Computed values

When HfTi4NbC6 (P3m1) is calculated with WC, the formation energy is -0.87 eV per atom. When chalcopyrite copper gallium diselenide (+1% axial strain in the [001] direction) is calculated with DFT-PBEsol, the lowest optical-branch frequency at the BZ center (negative for an imaginary mode) is 64.05 cm⁻¹. We ran GW (G₀W₀@PBE) on MgZnO2 (P4/mmm) and found that its theoretical electronic band gap is 3.63 eV. As measured, Mg0.5Zn0.5O (alloy) has a band gap of 4.5 eV (film). When NiZnTi2O6 (R3) is calculated with DFT-PBEsol, the a-axis length is 5.036 angstrom, the c is 13.69 angstrom, the mass density is 5.231 g/cm3 and the nearest-neighbor distance averaged over all atoms is 1.903 angstrom. We ran BKS (force field) on α-quartz silica (biaxially strained by +1% in the (0001) plane) and found that its lowest optical-branch frequency at the BZ center (negative for an imaginary mode) is 163.9 cm⁻¹. We ran DFT-PBE on ScInGa4Al2N8 (I-4m2) and found that its a-axis length is 6.548 angstrom, its c is 9.195 angstrom, its mass density is 5.094 g/cm3 and its nearest-neighbor distance averaged over all atoms is 1.961 angstrom. When Al8Te3Se2S3 (P4mm) (at the lattice parameters of In8Te3Se2S3) is calculated with DFT-PBE, the nearest-neighbor distance averaged over all atoms is 2.650 angstrom and the mean first-shell distance at the Al site is 3.334 angstrom. We ran PET-OMat-S (machine-learned potential) on CoAgAl2 (P4/mmm) and found that its volume is 14.1 A^3/atom. When GaAlNP (P3m1) (biaxially strained by +1.6% in the (0001) plane) is calculated with SevenNet-l3i5 (machine-learned potential), the lowest optical-branch frequency at the BZ center (negative for an imaginary mode) is 57.53 cm⁻¹. When PtS2 (platinum disulfide) (Pnnm) is calculated with MACE-MPA-0 (machine-learned potential) (remark: doubtful: it relaxed to a cell whose proportions differ from the given one's by over 8%), the formation energy is -0.18 eV per atom. Measurements on PtS2 (P-3m1) find a formation enthalpy of -26.64 kcal/mol (298 K). We ran SevenNet-0+D3(BJ) (machine-learned potential) on Ga3AlN4 (P3m1) (remark: without LO-TO splitting) and found that its highest Γ-point phonon frequency is 718 cm⁻¹. When GaAl7P8 (Pm) is calculated with DFT-r2SCAN, the theoretical smallest direct gap is 2.190 eV. When SnSiC2 (P-4m2) (-1.6% axial strain in the [100] direction) is calculated with DFT-PBE, the theoretical electronic band gap is 0.97 eV. When Ru6Ir (P-3m1) (biaxially strained by +1.6% in the (10-10) plane) is calculated with GFN1-xTB (tight binding), the energy relative to the unstrained structure is 10.57 meV atom⁻¹ and the mean in-plane normal stress in the tension-positive convention is 6.615 GPa. We ran DFT-r2SCAN on Si5C7 (Cm) (biaxially strained by -0.5% in the (010) plane) and found that its electronic density of states near the Fermi level (within about 0.4 eV) is 0.084 states/eV per atom, its energy relative to the unstrained structure is 0.721 meV atom⁻¹ and its mean in-plane normal stress in the tension-positive convention is -2.257 GPa. When Mg2CdSn5Se8 (Pm) (biaxially strained by +0.8% in the (001) plane) is calculated with rev-vdW-DF2, the a-axis length is 10.06 angstrom, the unit-cell edge length b is 4.169 angstrom, the c is 11.26 angstrom, the mass density is 5.136 g/cm3, the nearest-neighbor distance averaged over all atoms is 2.698 angstrom and the smallest first-neighbour distance of cadmium is 2.599 angstrom. When CdSnSb2 (R3m) (+1.5% axial strain in the [1-100] direction) is calculated with DFT (LDA), the volume is 33.5 A^3/atom. When rhombohedral BiAlO3 is calculated with DFT-r2SCAN (remark: doubtful: it includes the strain energy of another functional's geometry), the formation energy is -2.31 eV per atom. We ran DFT-PBEsol on Mg5ZnO6 (Cmmm) (biaxially strained by -1% in the (001) plane) and found that its largest Zn–ligand distance in the first coordination shell is 2.126 angstrom and its relative change in the (001) interplanar spacing is 0.726 %. When Ta2NbGe3 (P-3m1) is calculated with DFT-PBEsol (remark: without LO-TO splitting), the highest Γ-point phonon frequency is 255 cm⁻¹. When monoclinic cobalt diarsenide (+4.5% shear, axes [010] and [001]) is calculated with r²SCANh (remark: doubtful: the step to a band edge, which was taken from another method's bands, may not hold here), the theoretical smallest direct gap is 0.770 eV. When unstrained CoAs2 (P21/c) is measured, the band gap is 0.35 eV (thermal gap, approximate). We ran PW91 on Ba2La2MnO6 (I4/mmm) (-1.5% axial strain in the [110] direction) and found that its theoretical electronic band gap is 0.00 eV. When Ge3Si5 (Amm2) (-1.6% axial strain in the [010] direction) is calculated with DFT-r2SCAN, the lowest optical-branch frequency at the BZ center (negative for an imaginary mode) is 80.28 cm⁻¹. We ran optB88-vdW on Hf2CN (Pmmn) (biaxially strained by -0.8% in the (100) plane) and found that its volume is 11.9 A^3/atom.